DFT results

SPF3 (space group Pnma) was studied in MGGAC, where its theoretical band gap equals 4.03 eV.